Simulation summary

compound & space group & system & theory & remark & defect formation energy [eV] \\
\hline
WTaS2Se2 & P3m1 & neutral W-on-Ta antisite, 24-atom cell, from the pure elements & PET-OMAD-S (machine-learned potential) & doubtful: it includes the strain energy of another functional's geometry & 0.64 \\
Cd2HgS2Se & P3m1, no. 156 & neutral Se-on-Hg antisite, +1.6% biaxial strain in the (0001) plane of the ordered structure, 24-atom supercell, referenced to the pure elements & PBE+D3 & doubtful: it includes the strain energy of another functional's geometry & 1.48 \\
ordered LiZnP0.5As0.5 & R3m, no. 160 & neutral Li-on-Zn antisite (10-fold site), biaxial ε_∥ = +1.2% in (0001) ({111} in cubic indices), 24 atoms/cell, μ_i from the pure elements & PET-OMat-S (machine-learned potential) & - & -0.25 \\
CuH2AsO4 & Pna2_1, no. 33 & neutral H monovacancy (site 2 of 2), relative to the pure elements, supercell of 32 atoms & r²SCAN+D4 & doubtful: it includes the strain energy of another functional's geometry & 0.43 \\
ordered Ga0.4Al0.6As0.6Sb0.4 & P1, no. 1 & neutral Al-on-Sb antisite (next to 3 Al and 1 Ga), relative to the pure elements, supercell of 30 atoms & PBE+D3 & doubtful: it includes the strain energy of another functional's geometry & 2.24 \\
ordered W0.75Mo0.25STe & Pm, no. 6 & neutral S monovacancy (site 4 of 4), relative to the pure elements, supercell of 24 atoms & r²SCAN+D3(BJ) & - & 3.64 \\
monoclinic Ga2Se3 & - & neutral Se monovacancy (site 1 of 3), Se-rich environment, 30 atoms per supercell & DFT (PBEsol) & - & 2.41 \\
ordered AlP0.2As0.6Sb0.2 & R3m, no. 160 & neutral Sb-on-Al antisite (site 5 of 5), relative to the pure elements, supercell of 70 atoms & DFT (PBE) & doubtful: it includes the strain energy of another functional's geometry & 2.59 \\
Ga5Al3Se8 & P3m1 & neutral Al vacancy (site 1 of 3), 48-atom cell, from the pure elements & r²SCAN+D3(BJ)-ATM & doubtful: it includes the strain energy of another functional's geometry & 2.69 \\
TaMoSe4 & P-6m2, no. 187 & neutral interstitial H, relative to the pure elements, supercell of 24 atoms & PET-MAD-S 1.6 (machine-learned potential) & doubtful: it includes the strain energy of another functional's geometry & -0.33 \\
ordered Cs0.5K0.5Cl & P2_1/m, no. 11 & neutral Cl monovacancy (7-fold site), relative to the pure elements, supercell of 32 atoms & PBE+D3(BJ) & doubtful: it includes the strain energy of another functional's geometry & 4.70 \\
Cd4Zn2S3Se3 & P3m1, no. 156 & neutral Zn self-interstitial, relative to the pure elements, supercell of 36 atoms & DFT (PBE) & - & 1.76 \\
C & R-3m & neutral C vacancy (site 2 of 2), 36-atom cell, from the pure elements & MACE-MPA-0 (machine-learned potential) & doubtful: it includes the strain energy of another functional's geometry & 7.11 \\
HfZrMoN3 & P3m1, no. 156 & neutral Zr monovacancy (site 1 of 2), relative to the pure elements, supercell of 48 atoms & DFT (LDA) & - & 2.69 \\
ordered Sn0.5Ge0.5Se0.5Te0.5 & R3m, no. 160 & neutral Sn monovacancy, relative to the pure elements, supercell of 28 atoms & RPBE & doubtful: it includes the strain energy of another functional's geometry & 0.28 \\
ordered Ta0.75Nb0.25N & Cmm2, no. 35 & neutral Nb monovacancy, relative to the pure elements, supercell of 32 atoms & rev-vdW-DF2 & doubtful: it includes the strain energy of another functional's geometry & 3.78 \\